{"compound": "Si2Ti", "space_group": "Cmcm", "system": "O interstitial migration", "method": "RPBE on rescaled r2SCAN geometries", "remark": "not checked against measurements; reaching this path from the most stable site may cost more", "energy barrier to diffusion parallel to the (010) plane uncorrected for zero-point vibrations [eV]": 0.64, "diffusion barrier in the (010) plane with r2SCAN zero-point correction [eV]": 0.61}